{"compound": "near-interface N_O in an a-HfO₂/a-InGaZn₄O₇ stack", "system": "0.5 Å into the a-InGaZn₄O₇ from interface 1", "method": "HSE06", "remark": "one site in one model; shallow levels aren't counted; the defect moves or rebonds away from this site; a more oxidized form may be more stable; its depth differs with its charge", "preferred charge state for a Fermi level at the valence band top of amorphous InGaZn₄O₇ [e]": 5}